Simulation summary

With r2SCAN, we obtain for O substituting for N at the Σ7 (21-30) twin boundary in WC-type TaN (substituting on the most open N site, one solute atom per 0.90 nm²) (remark: not checked against measurements) a segregation energy relative to a substitutional site in bulk TaN (negative = favorable segregation) of -1.32 eV.